DFT results

Calculations on a Zn atom (neighbours O at 1.88, 1.93 and 1.94 Å; nearest metal Ga at 2.84 Å; 2.52 Å from the defect) at an O vacancy (charge +1; the missing O was bonded to 2 Ga and 1 Zn; nearest metals Ga at 1.9 Å, Zn at 2.5 Å, Zn at 2.9 Å, Ga at 3.2 Å and Ga at 3.5 Å) in amorphous gallium-zinc oxide (2:1 Ga:Zn) with HSE06 on r2SCAN geometries (remark: not checked against measurements; a learned potential made the glass; the isotropic part lacks core polarization; this form is never the stable one in HSE06) yield a ⁶⁷Zn isotropic hyperfine parameter A_iso of 27.9 MHz, a principal value of A(⁶⁷Zn) with the smallest magnitude of 24.8 MHz, an intermediate-magnitude principal value of the ⁶⁷Zn hyperfine tensor of 25.9 MHz and a principal ⁶⁷Zn hyperfine coupling constant of largest magnitude of 32.9 MHz.
Calculations on a Zn atom (neighbours O at 1.90, 1.93 and 2.01 Å; nearest metal Ga at 3.18 Å; 2.15 Å from the defect) at an O vacancy holding one H (charge 0; as H on metal; the missing O was bonded to 1 In, 1 Ga and 1 Zn; nearest metals Ga at 1.8 Å, Zn at 2.2 Å, In at 2.5 Å, Zn at 3.2 Å and Ga at 3.2 Å) in amorphous multicomponent oxide with In, Ga and Zn cations in a mole ratio of 1:2:1 with r2SCAN meta-GGA (remark: not checked against measurements; a learned potential made the glass; the isotropic part lacks core polarization; this form is never the stable one in HSE06) yield a ⁶⁷Zn isotropic hyperfine parameter A_iso of 40.1 MHz, a principal value of A(⁶⁷Zn) with the smallest magnitude of 35.7 MHz, an intermediate-magnitude principal value of the ⁶⁷Zn hyperfine tensor of 38.2 MHz and a principal ⁶⁷Zn hyperfine coupling constant of largest magnitude of 46.6 MHz.
With r2SCAN meta-GGA, we obtain for a Zn atom (neighbours O at 1.85, 1.87 and 2.04 Å; nearest metal Zn at 2.87 Å; 2.71 Å from the defect) at an O vacancy holding one H (charge 0; as H on metal; the missing O was bonded to 4 Zn; nearest metals Zn at 1.9 Å, Zn at 2.1 Å, Zn at 2.1 Å, Zn at 2.7 Å and Zn at 3.3 Å) in amorphous indium-zinc oxide (1:3 In:Zn) (remark: not checked against measurements; a learned potential made the glass; the structure isn't a minimum in HSE06; it may ionize in a larger cell; the isotropic part lacks core polarization; this form is never the stable one in HSE06) a ⁶⁷Zn isotropic hyperfine parameter A_iso of 95.0 MHz, a principal value of A(⁶⁷Zn) with the smallest magnitude of 86.0 MHz, an intermediate-magnitude principal value of the ⁶⁷Zn hyperfine tensor of 91.0 MHz and a principal ⁶⁷Zn hyperfine coupling constant of largest magnitude of 109 MHz.
With LAK on r2SCAN geometries, we obtain for a Zn atom (neighbours O at 1.93, 1.99, 2.00, 2.18 and 2.33 Å; nearest metal Ga at 2.97 Å; 5.13 Å from the defect) at an O vacancy (charge +1; the missing O was bonded to 3 Ga; nearest metals Ga at 1.9 Å, Ga at 2.1 Å, Ga at 2.9 Å, Ga at 3.0 Å and Zn at 3.5 Å) in amorphous Ga-Zn oxide (Ga:Zn = 5:1) (remark: not checked against measurements; a learned potential made the glass; the isotropic part lacks core polarization; this form is never the stable one in HSE06) a ⁶⁷Zn isotropic hyperfine parameter A_iso of 12.2 MHz, a principal value of A(⁶⁷Zn) with the smallest magnitude of 11.5 MHz, an intermediate-magnitude principal value of the ⁶⁷Zn hyperfine tensor of 11.6 MHz and a principal ⁶⁷Zn hyperfine coupling constant of largest magnitude of 13.6 MHz.
With HSE06 on r2SCAN geometries, we obtain for a Zn atom (neighbours O at 1.93, 2.02, 2.02 and 2.27 Å; H at 1.88 Å; nearest metal Zn at 2.96 Å; 1.88 Å from the defect) at an O vacancy with one H 2.3 Å away (charge 0; as H on metal; the missing O was bonded to 1 Ga and 2 Zn; the metals nearest to the vacant site are Ga at 1.6 Å, Zn at 2.0 Å, Zn at 2.7 Å, Ga at 3.0 Å and Ga at 3.7 Å) in low-density a-InGaZnO4 (ρ = 5.53 g/cm³) (remark: not checked against measurements; a learned potential made the glass; the structure isn't a minimum in HSE06; it may ionize in a larger cell; the isotropic part lacks core polarization; this form is never the stable one in HSE06) a ⁶⁷Zn isotropic hyperfine parameter A_iso of 17.9 MHz, a principal value of A(⁶⁷Zn) with the smallest magnitude of 14.2 MHz, an intermediate-magnitude principal value of the ⁶⁷Zn hyperfine tensor of 16.2 MHz and a principal ⁶⁷Zn hyperfine coupling constant of largest magnitude of 23.3 MHz.
Calculations on a Zn atom (neighbours O at 1.98, 1.99, 2.03 and 2.04 Å; nearest metal Zn at 2.84 Å; 3.05 Å from the defect) at an O vacancy with one H 3.4 Å away (charge 0; as H on metal; the missing O was bonded to 1 Ga and 3 Zn; the metals nearest to the vacant site are Ga at 1.6 Å, Zn at 1.9 Å, Zn at 2.4 Å, Zn at 2.5 Å and Zn at 3.3 Å) in amorphous gallium-zinc oxide (1:5 Ga:Zn) with HSE06 on r2SCAN geometries (remark: not checked against measurements; a learned potential made the glass; the structure isn't a minimum in HSE06; the isotropic part lacks core polarization; this form is never the stable one in HSE06) yield a ⁶⁷Zn isotropic hyperfine parameter A_iso of 7.4 MHz, a principal value of A(⁶⁷Zn) with the smallest magnitude of 6.8 MHz, an intermediate-magnitude principal value of the ⁶⁷Zn hyperfine tensor of 6.9 MHz and a principal ⁶⁷Zn hyperfine coupling constant of largest magnitude of 8.4 MHz.
Calculations on a Zn atom (neighbours O at 1.97, 2.07 and 2.08 Å; nearest metal Ga at 2.85 Å; 3.69 Å from the defect) with the most spin in its sphere at an O vacancy holding one H (charge 0; as H on metal; the missing O was bonded to 1 Ga and 3 Zn; nearest metals Ga at 1.7 Å, Zn at 2.0 Å, Zn at 2.8 Å, Zn at 3.1 Å and Ga at 3.5 Å) in amorphous gallium-zinc oxide (1:2 Ga:Zn) with LAK on r2SCAN geometries (remark: not checked against measurements; a learned potential made the glass; the structure isn't a minimum in HSE06; it may ionize in a larger cell; the isotropic part lacks core polarization; this form is never the stable one in HSE06) yield a ⁶⁷Zn isotropic hyperfine parameter A_iso of 720 MHz, a principal value of A(⁶⁷Zn) with the smallest magnitude of 710 MHz, an intermediate-magnitude principal value of the ⁶⁷Zn hyperfine tensor of 710 MHz and a principal ⁶⁷Zn hyperfine coupling constant of largest magnitude of 739 MHz.
Calculations on a Zn atom (neighbours O at 1.93, 2.07 and 2.17 Å; H at 1.59 Å; nearest metal Ga at 2.72 Å; 1.59 Å from the defect) at an O vacancy with one H 2.3 Å away (charge 0; as H on metal; the missing O was bonded to 1 Ga and 2 Zn; the metals nearest to the vacant site are Ga at 1.7 Å, Zn at 1.8 Å, Zn at 2.2 Å, Zn at 2.6 Å and Ga at 3.2 Å) in amorphous multicomponent oxide with In, Ga and Zn cations in a mole ratio of 1:3:6 with r2SCAN meta-GGA (remark: not checked against measurements; a learned potential made the glass; the isotropic part lacks core polarization; this form is never the stable one in HSE06) yield a ⁶⁷Zn isotropic hyperfine parameter A_iso of -27.0 MHz, a principal value of A(⁶⁷Zn) with the smallest magnitude of -16.2 MHz, an intermediate-magnitude principal value of the ⁶⁷Zn hyperfine tensor of -28.5 MHz and a principal ⁶⁷Zn hyperfine coupling constant of largest magnitude of -36.3 MHz.